A substitutional cadmium atom (Cd_Si) in diamond cubic silicon (#227) (charge 0, spin 1, about C3v symmetry, nucleus: Cd with 4 Si at 2.47 to 2.58 Å, part of the defect, 2.57 Å from the atom with the most spin) was studied in PBEsol on HSE06 geometries (remark: the ground state is unsure), where its net spin on the atom (in its Voronoi cell) equals 0.189 electrons.

Within HSE06, F on O's site next to P on Si's site in alpha-quartz SiO2 (P3221) (charge -1, spin 1/2, about C1 symmetry, nucleus: P with 3 O at 1.62 to 1.74 Å and 1 Si at 2.47 Å, part of the defect and with the most spin) (remark: this charge is never the stable one) is found to have a net spin on the atom (in its Voronoi cell) of 0.402 electrons, a net s spin on the atom (in its PAW sphere) of 0.038 electrons, a net p spin on the atom (in its PAW sphere) of 0.145 electrons and a net d spin on the atom (in its PAW sphere) of 0.048 electrons.

Within r2SCAN on HSE06 geometries, substitutional boron on the carbon site (B_C) in 4H-silicon carbide (#186) (4H polytype, charge +1, spin 1, on the quasi-cubic site of C, about Cs symmetry, nucleus: Si with 3 C at 1.86 to 1.89 Å and 1 B at 2.01 Å, 2.01 Å from the atom with the most spin, mean of 2 alike) (remark: the ground state is unsure) is found to have a net spin on the atom (in its Voronoi cell) of 0.073 electrons.

Substitutional phosphorus on the aluminum site (P_Al) in wurtzite aluminum nitride (#186) (charge -3, spin 1/2, about C1 symmetry, nucleus: P with 1 N at 1.81 Å and 3 Al at 2.43 to 2.55 Å, part of the defect and with the most spin) was studied in DD-PBE0 on HSE06 geometries (remark: this charge is never the stable one), where its net spin on the atom (in its Voronoi cell) equals 0.518 electrons.

A hydrogen interstitial (H_i) in hafnium oxide (#29) (charge 0, spin 1/2, about C1 symmetry, nucleus: Hf with 7 O at 2.08 to 2.25 Å and 1 H at 2.54 Å, 2.54 Å from the atom with the most spin) was studied in DD-PBE0 on HSE06 geometries (remark: this charge is never the stable one; the electron may be partly the host's own), where its net spin on the atom (in its Voronoi cell) equals 0.181 electrons.

Within r2SCAN on HSE06 geometries, Fe on Ti's site in rutile TiO2 (P42/mnm) (charge +2, spin 2, about Cs symmetry, nucleus: Ti with 6 O at 1.86 to 2.08 Å, 2.98 Å from the atom with the most spin) is found to have a net spin on the atom (in its Voronoi cell) of -0.004 electrons.

Within HSE06, a missing phosphorus atom (v_P) in zinc-blende gallium phosphide (charge 0, spin 1/2, about Cs symmetry, nucleus: P with 4 Ga at 2.35 to 2.39 Å, 4.54 Å from the atom with the most spin, mean of 2 alike) (remark: this charge is never the stable one) is found to have a net spin on the atom (in its Voronoi cell) of 0.027 electrons, a net s spin on the atom (in its PAW sphere) of 0.003 electrons, a net p spin on the atom (in its PAW sphere) of 0.014 electrons and a net d spin on the atom (in its PAW sphere) of 0.001 electrons.

Within PBEsol on HSE06 geometries, substitutional aluminum on the tin site adjacent to a missing oxygen atom (Al_Sn–v_O) in rutile tin dioxide (#136) (charge +2, spin 1/2, about Cs symmetry, nucleus: Sn with 6 O at 2.04 to 2.13 Å, 4.61 Å from the atom with the most spin, mean of 2 alike) is found to have a net spin on the atom (in its Voronoi cell) of 0.000 electrons.

Cu on Al's site in α-Al2O3 (R-3c) (charge 0, spin 1, about C3 symmetry, nucleus: Cu with 6 O at 1.93 to 2.00 Å, part of the defect and with the most spin) was studied in HSE06, where its net spin on the atom (in its Voronoi cell) equals 1.078 electrons, its net s spin on the atom (in its PAW sphere) equals -0.008 electrons, its net p spin on the atom (in its PAW sphere) equals -0.013 electrons and its net d spin on the atom (in its PAW sphere) equals 1.105 electrons.

C on O's site next to interstitial H in HfZrO4 (Pc) (polar orthorhombic phase, Hf and Zr in alternate (001) planes, charge 0, spin 1/2, on the O site with 2 Hf and 1 Zr at a mean 2.11 Å, about C1 symmetry, nucleus: Hf with 6 O at 2.07 to 2.23 Å, 1 C at 2.15 Å and 1 H at 2.54 Å, 2.15 Å from the atom with the most spin) was studied in HSE06 (remark: this charge is never the stable one), where its net spin on the atom (in its Voronoi cell) equals 0.004 electrons, its net s spin on the atom (in its PAW sphere) equals -0.001 electrons and its net d spin on the atom (in its PAW sphere) equals -0.001 electrons.

Within HSE06, substitutional aluminum on the silicon site adjacent to a hydrogen interstitial (Al_Si–H_i) in sinoite (disilicon dinitride oxide) (charge +1, spin 1/2, about C1 symmetry, nucleus: Si with 1 O at 1.61 Å and 3 N at 1.70 to 1.77 Å, 1.77 Å from the atom with the most spin) is found to have a net spin on the atom (in its Voronoi cell) of -0.004 electrons, a net s spin on the atom (in its PAW sphere) of -0.003 electrons, a net p spin on the atom (in its PAW sphere) of -0.008 electrons and a net d spin on the atom (in its PAW sphere) of 0.002 electrons.

A vacancy of Zn in wurtzite ZnO (P63mc) (charge -1, spin 1/2, about Cs symmetry, nucleus: Zn with 4 O at 1.96 to 1.98 Å, 4.82 Å from the atom with the most spin, mean of 2 alike) was studied in r2SCAN on HSE06 geometries, where its net spin on the atom (in its Voronoi cell) equals 0.003 electrons.

Substitutional carbon on the lanthanum site (C_La) in hexagonal lanthanum oxide (charge +3, spin 1, about C1 symmetry, nucleus: La with 7 O at 2.32 to 2.70 Å, 2.7 Å from the atom with the most spin) was studied in r2SCAN on HSE06 geometries (remark: a lower, rearranged state exists; not fully relaxed), where its net spin on the atom (in its Voronoi cell) equals 0.011 electrons.

Within DD-PBE0 on HSE06 geometries, a missing silicon atom (v_Si) in zinc-blende SiGe (an ordered alloy, charge -3, spin 1/2, about C2v symmetry, nucleus: Si with 4 Ge at 2.41 to 2.47 Å, 2.47 Å from the atom with the most spin, mean of 2 alike) is found to have a net spin on the atom (in its Voronoi cell) of 0.064 electrons.

Within r2SCAN on HSE06 geometries, a missing oxygen atom (v_O) in hafnium silicate (#141) (charge +1, spin 1/2, about Cs symmetry, nucleus: Hf with 7 O at 2.02 to 2.26 Å, 3.74 Å from the atom with the most spin) (remark: this charge is never the stable one) is found to have a net spin on the atom (in its Voronoi cell) of 0.069 electrons.

Within r2SCAN on HSE06 geometries, Ti on Si's site next to interstitial H in β-Si3N4 (P63/m) (charge 0, spin 1/2, about Cs symmetry, nucleus: Si with 4 N at 1.69 to 1.76 Å, 2.96 Å from the atom with the most spin, mean of 2 alike) is found to have a net spin on the atom (in its Voronoi cell) of 0.012 electrons.